Computed values

We ran PBEsol+D3(BJ) on In3GaTe2S2 (space group Pm, monoclinic) (remark: doubtful: it includes the strain energy of another functional's geometry) and found that its ΔH_f is -0.44 eV per atom. When YCu3P2 (space group P-3m1, trigonal) is calculated with WC (remark: doubtful: it includes the strain energy of another functional's geometry), the ΔH_f is -0.62 eV per atom. We ran SevenNet-l3i5 (machine-learned potential) on ordered InSe0.5S0.5 (space group P2/m, monoclinic) (superlattice with 1/1 periodicity) (remark: doubtful: it relaxed to a cell whose proportions differ from the given one's by over 8%) and found that its ΔH_f is -0.49 eV per atom. We ran SCAN+rVV10 on Cs2Zn2AsP (space group P-6m2, hexagonal) (superlattice with 1/1 periodicity) and found that its ΔH_f is -0.51 eV per atom. When Ta4AuGa (space group I422) is calculated with MACE-MPA-0 (machine-learned potential), the ΔH_f is -0.06 eV per atom. We ran DFT (LDA) on LaZnAl2Ge (space group I4mm, tetragonal) (remark: doubtful: it includes the strain energy of another functional's geometry) and found that its ΔH_f is -0.48 eV per atom. We ran LAK on NaSbSe2 (space group R-3m, rhombohedral) (remark: doubtful: it includes the strain energy of another functional's geometry) and found that its ΔH_f is -0.65 eV per atom. When U2SbAsSe2 (space group P21/m) (2 + 2 superlattice) is calculated with DFT-PBEsol, the ΔH_f is -0.82 eV per atom. When monoclinic Ba2BiSbO6 (superlattice with 1/1 periodicity) is calculated with SevenNet-0 (machine-learned potential), the ΔH_f is -2.09 eV per atom. We ran SevenNet-l3i5 (machine-learned potential) on PbCu2O3 (space group Pmmn, orthorhombic) and found that its ΔH_f is -0.69 eV per atom. We ran RPA@r2SCAN on ScTaN2 (space group R3m, rhombohedral) and found that its ΔH_f is -1.67 eV per atom. When Tl2Al2P2SbAs (space group Pmm2, orthorhombic) (superlattice with 1/1 periodicity) is calculated with MS1, the ΔH_f is -0.11 eV per atom.